Calculated properties

| crystal | space group | case | functional | remark | result |
|---|---|---|---|---|---|
| a-SiO2 (4.1 OH/nm²) | - | reaction [C5H9O2]* + Mo(CO)6 → [C5H9O2]Mo(CO)5* + CO at a full inhibitor layer of pivalic acid (bound by tBuCOOH + OH* → C5H9O2* + H2O; 2.8 per nm²), less one molecule per cell,, in-plane cell area 1.45 nm² | optB88-vdW//r2SCAN+rVV10 | not checked against measurements; an unconfirmed saddle; one patch of a glass that a learned potential made; the slab has a lower form | transition-state energy relative to the separated reactants 0.43 eV; E_TS − E_IS, with the adsorbed state as initial state (IS) 1.35 eV |
| AlRu | No. 221 | Mg diffusing by the vacancy mechanism, occupying the Ru lattice site, associated with a missing Ru atom | RPBE on r2SCAN geometries | the same calculation in r2SCAN missed its lab check; an upper bound | activation energy of diffusion at a fixed vacancy concentration 1.94 eV |
| reaction Rh(acac)(cod)* → Rh(acac)* + cod* on Rh(211) | - | acac: acetylacetonate, cod: 1,5-cyclooctadiene | harmonic transition-state theory on r2SCAN+rVV10//rev-vdW-DF2 | the same calculation in rev-vdW-DF2 missed its lab check on barriers; only an estimate, as no saddle converged; the slab's lower magnetic state isn't used | decadic logarithm of the forward rate coefficient in s⁻¹ at 200 °C 0.8; decadic logarithm of the forward rate coefficient in s⁻¹ at 300 °C 3.2; decadic logarithm of the forward rate coefficient in s⁻¹ at 400 °C 5.0; log10 k_b (s⁻¹ per site, unit coverages) at 300 °C -8.4; common logarithm of the reaction probability per molecule striking the surface from the gas at 300 °C 0.0 |
| diamond cubic Si | Fd-3m | Sn on Si's site next to interstitial F, charge 0, spin 1/2, about Cs symmetry, nucleus: Si with 3 Si at 2.33 to 2.34 Å and 1 Sn at 2.51 Å, 2.51 Å from the atom with the most spin, mean of 2 alike | HSE06 hybrid DFT | this charge is never the stable one; probably depends on the cell's size | atomic spin population (Voronoi partitioning) 0.040 electrons; s-projected spin magnetization within the atom's PAW sphere 0.004 electrons; p-orbital spin population in the atom's PAW sphere 0.009 electrons; integrated d spin density inside the atomic PAW sphere 0.002 electrons |
| the gas-phase dissociative electron attachment e⁻ + MoMeF3 → MoF3⁻ + CH3 | - | - | ωB97M-V//ωB97X-D3(BJ) | not checked against measurements; a ground state's spin is unsure | E_th (thermochemical, 0 K) 1.06 eV |
| gaseous RuOF4⁻ | - | doublet, anion of: tetrafluorooxoruthenium | ωB97X-D3(BJ) | a ground state's spin is unsure | θ_max(F–Ru–O) 116 deg |
| gaseous TeBr3 | - | name: tellurium tribromide | ωB97M-V without VV10//ωB97X-D3(BJ) | not checked against measurements | mean static electronic polarisability 18.0 Å^3 |
| NH adsorbed on the Ir(111)(2×2)-O surface with O in fcc hollows at 1/4 ML | - | adsorbed without dissociation, 0.98/nm² | r2SCAN+rVV10 | - | total Bader charge summed over the adsorbate atoms, net of nuclear charge -0.52 e; change in surface work function due to the adsorbate -0.38 eV; adsorbate magnetic moment, Hirshfeld spin analysis, magnitude 0.00 Bohr magnetons |
| D022 Al3Nb(112) / 7 atomic planes of Ta-terminated rock-salt TaN(111) / D022 Al3Nb(112) junction | - | bottom-up layer order, 3:10:3 surface meshes in the common cell, largest strain 1.4%, in-plane misorientation of close-packed rows 28° between layers 1 and 2 and 28° between layers 2 and 3, crystal axes of the two leads aligned | r2SCAN + Landauer transport | this method missed its lab check on sharp joins of pure metals; an idealized interface; sensitive to the cell, as the crystal has few channels; a lower structure may exist | Sharvin-corrected specific resistance 19.0 fΩ m²; mean reflection coefficient for electrons 65.3 %; area-normalized Landauer conductance 0.03434 ×10¹⁵ S/m² |
| a Si dangling bond (backed by three O) near the interface of SiO2 on Si(111) (model 2) | - | 1.2 Å into the amorphous SiO2 from interface 1 | r2SCAN meta-GGA | one site in one model; one charge is only metastable; the same calculation in HSE06 missed its lab check | +1/0 trap level above the silicon valence band edge -0.04 eV |
| SrZn11 | No. 141 | structure optimized with r2SCAN | LAK + Boltzmann transport with a constant mean free path | not checked against measurements | transverse Lorentz-force magnetoresistance Δρ/ρ (mean over three axes, B × MFP = 100 T nm) 3.2 %; transverse Lorentz-force magnetoresistance Δρ/ρ (mean over three axes, B × MFP = 1000 T nm) 59 %; longitudinal orbital MR (three-axis average, field × mean free path = 100 T nm) 1.6 %; longitudinal orbital MR (three-axis average, field × mean free path = 1000 T nm) 17 % |
| (2×2)-O_hcp/Ru(0001) at θ_O = 0.25 | - | C atom (bonded to 2 F and C, and to O of the surface) of intact adsorbed hexafluorobutadiene, coverage 0.99 × 10¹⁴ cm⁻² | r2SCAN ΔSCF on r2SCAN+rVV10 geometries | not checked against measurements; at best metastable, as a reacted form is lower; a bond of the surface opens | C 1s binding energy shift with respect to C bound to 2 F and another C in gaseous C4F6 (adsorbate-free surface's work function added) -0.95 eV; carbon 1s binding energy shift excluding final-state relaxation (measured from C with 2 F and one C as bonded neighbours in C4F6 vapour, aligned to the vacuum level by adding the adsorbate-free work function) 1.04 eV; final-state contribution to the C 1s core-level shift relative to C bonded to 2 F and C in gas-phase C4F6 after adding the work function of the adsorbate-free surface -1.99 eV |